First-principles data

1. BiGa2S4 (space group P4/nnc): r²SCAN lattice thermal conductivity in its best direction at 300 K by the Boltzmann equation in r2SCAN 7.33 W/(m K)
2. O17P6Sr2 (space group P21): HSE calculated least direct gap 7.49 eV, calculated band gap with spin-orbit coupling 7.49 eV
3. BaCo3O14P4 (space group P21/c): r²SCAN+U shear modulus 46 GPa, Young's modulus 119 GPa
4. CdCsSmTe3 (space group Cmcm): HSEsol formation energy -1.28 eV/atom
5. ZrSi2-type hafnium disilicide, (131) facet: r²SCAN work function 4.40 eV [measured: HfSi2 (Cmcm): work function 4.51 eV (298 K)]
6. CaY2Pd3Al3 (space group Amm2): r²SCAN with the coupling to phonons Sommerfeld coefficient γ in r2SCAN 17.98 mJ/(mol K²)
7. chalcopyrite As2BeSi: HSE calculated least direct gap 1.64 eV
8. MnNd4Ni3O12 (space group P-1), gap: HSE06, wavelength: 633, thickness: 200: r²SCAN+U with independent particles and HSE06's gap spread of the onset of absorption between polarisations 0.07 eV, absorption coefficient at 633 nm 28.21 per μm, limiting solar efficiency of a film 200 nm thick 25.1 %, electronic permittivity by independent particles 8.34